Ti6Si2C (No. 123) | DFT-HSE06 (remark: without LO-TO splitting) | highest optical phonon frequency at Γ: 735 cm⁻¹
zeta′-Au5Sn | DFT-r2SCAN | D(E) averaged from about 0.2 eV below to about 0.2 eV above EF: 0.266 states/eV per atom